First-principles data

- VGaO3 [R-3]: HSE06 hybrid DFT volume 9.9 Å³/atom